Computed values

- monoclinic Y8OsSi7O28 [Cm, no. 8]: r²SCAN0 D_calc 4.46 g cm⁻³, signed distance to the hull of all other phases (positive above) 54 meV per atom
- Pb7Zr8GeO24 [P1]: DFT-PBEsol D_calc 7.69 g cm⁻³, signed distance to the hull of all other phases (positive above) 63 meV per atom
- TlSnS3 [P-1]: r²SCAN+rVV10 D_calc 5.36 g cm⁻³, signed distance to the hull of all other phases (positive above) 30 meV per atom, cohesive energy Ec 3.45 eV/atom
- Ag4Cd3Sn2Se9 [P1], no spin: r²SCAN+rVV10 D_calc 5.72 g cm⁻³, cohesive energy Ec 3.06 eV/atom, total density of states (TDOS) at EF 0.005 per eV per atom
- NaCl-type WN: DFT-r2SCAN D_calc 16.16 g cm⁻³, cohesive energy Ec 6.07 eV/atom, total density of states (TDOS) at EF 0.646 per eV per atom; vs measured: WN (hexagonal, P-6m2): density = 15.94 g/cm³
- monoclinic LiSnTe2 [C2/c, no. 15]: DFT-r2SCAN D_calc 5.67 g cm⁻³, signed distance to the hull of all other phases (positive above) 28 meV per atom, cohesive energy Ec 2.90 eV/atom, total density of states (TDOS) at EF 0.37 per eV per atom
- tetragonal Ba3Lu2O6 [I4/mmm, no. 139]: r²SCAN+rVV10 D_calc 7.29 g cm⁻³, signed distance to the hull of all other phases (positive above) 20 meV per atom, cohesive energy Ec 6.33 eV/atom
- monoclinic Ba3MgSi2O8 [C2/c, no. 15]: DFT-r2SCAN D_calc 5.17 g cm⁻³, signed distance to the hull of all other phases (positive above) 4 meV per atom, cohesive energy Ec 6.07 eV/atom
- orthorhombic LiCaSb [Pnma, no. 62]: DFT-r2SCAN D_calc 3.80 g cm⁻³, signed distance to the hull of all other phases (positive above) -85 meV per atom, cohesive energy Ec 3.18 eV/atom
- orthorhombic BaTeS3 [Pnma, no. 62]: r²SCAN+rVV10 D_calc 4.25 g cm⁻³, signed distance to the hull of all other phases (positive above) -32 meV per atom, cohesive energy Ec 3.86 eV/atom
- rhombohedral AgSnSe2 [R-3m, no. 166]: r²SCAN+rVV10 D_calc 7.04 g cm⁻³, signed distance to the hull of all other phases (positive above) -14 meV per atom, cohesive energy Ec 3.37 eV/atom, total density of states (TDOS) at EF 0.23 per eV per atom; vs measured: AgSnSe2 (cubic, Fm-3m): density = 6.98 g/cm³ (X-ray density)
- tetragonal Fe5Al6 [I4/mmm, no. 139]: BEEF-vdW D_calc 5.40 g cm⁻³, signed distance to the hull of all other phases (positive above) 3 meV per atom, total density of states (TDOS) at EF 0.48 per eV per atom